Computed values

compound  case  functional  remark  result
borophosphosilicate glass with three B and two P to 14 Si (modelled as Si28B6P4O75)  reaction P=O + H2 → P(H)-OH of one molecule with one P=O bond, at one 1.45 Å bond picked as typical, with the attacked P bonded to O at 1.45, O at 1.57, O at 1.57 and O at 1.58 Å, and the double bond's O to 1 P  r²SCAN on r²SCAN+rVV10 geometries  the same calculation in r2SCAN+rVV10 missed its lab check on reaction energies; the glass is a bond-switching model  reaction energy (from the free gas and the empty glass, negative if favourable) 0.78 eV
single Ga atom on S-deficient freestanding monolayer 1T-SnS2, one S atom removed from the top surface  -  r²SCAN+rVV10  this method missed its lab check; a lower state that displaces an atom of the sheet isn't counted  binding energy (at its deepest site, against the free atom, positive if bound) 2.66 eV; energy relative to bulk Ga (at its deepest site) 0.37 eV; energy relative to an adatom on the pristine sheet (at its deepest site) -0.41 eV